At the RPBE//rev-vdW-DF2 level, OH(ads) on Ir(111) with an initial acetylacetonate coverage of 1.9 per nm² (1.61 nm² cell, acac: acetylacetonate) (remark: the same calculation in rev-vdW-DF2 missed its lab check on clean surfaces) shows a formation energy referenced to gas-phase H2O and H2 of 0.54 eV.
At the RPBE//rev-vdW-DF2 level, cyclo-[C(CHCH2)CCCHCH] on Al-terminated NiAl(100) (remark: the same calculation in rev-vdW-DF2 missed its lab check) shows a formation energy referenced to gas-phase CH4 and H2 of 8.47 eV.